1. AlO [Imm2]: HSE12s computed minimum direct band gap 3.275 eV, directional harmonic mean hole mass ⟨1/mh*⟩⁻¹ 1.291 m₀